Calculated properties

With r2SCAN on HSE06 geometries, we obtain for a substitutional Cu dopant in diamond-cubic Ge (Fd-3m, No. 227) (at the measured lattice, charge 0, spin 1/2, about Cs symmetry, nucleus: Ge with 4 Ge at 2.45 to 2.46 Å, 3.99 Å from the atom with the most spin, mean of 2 alike) (remark: probably depends on the cell's size; sensitive to the k-mesh; rough, as it's sensitive to the k-mesh; the isotropic part lacks core polarization) an isotropic ⁷³Ge hyperfine coupling a of -6.54 MHz and an axial ⁷³Ge hyperfine coupling b (A∥ = a + 2b) of -2.26 MHz.
Calculations on W on Ge's site in rutile GeO2 (P42/mnm) (charge +1, spin 1/2, about D2h symmetry, nucleus: Ge with 6 O at 1.85 to 1.92 Å, 2.95 Å from the atom with the most spin, mean of 2 alike) with r2SCAN on HSE06 geometries (remark: the isotropic part lacks core polarization) yield an isotropic ⁷³Ge hyperfine coupling a of -76.2 MHz and an axial ⁷³Ge hyperfine coupling b (A∥ = a + 2b) of -0.92 MHz.
Calculations on Ge on Al's site next to N on O's site in α-Al2O3 (R-3c) (charge +1, spin 1/2, about C1 symmetry, nucleus: Ge with 1 N at 1.85 Å and 5 O at 1.85 to 1.99 Å, part of the defect, 1.85 Å from the atom with the most spin) with PBEsol on HSE06 geometries (remark: the isotropic part lacks core polarization) yield an isotropic ⁷³Ge hyperfine coupling a of 17.4 MHz and an axial ⁷³Ge hyperfine coupling b (A∥ = a + 2b) of 0.23 MHz.
With HSE, we obtain for a complex of substitutional Be on the Al site and substitutional Ge on the Al site in wurtzite AlN (charge +1, spin 1/2, about C1 symmetry, nucleus: Ge with 4 N at 1.87 to 1.88 Å, part of the defect, 3.75 Å from the atom with the most spin) (remark: the isotropic part lacks core polarization) an isotropic ⁷³Ge hyperfine coupling a of 0.49 MHz and an axial ⁷³Ge hyperfine coupling b (A∥ = a + 2b) of -0.06 MHz.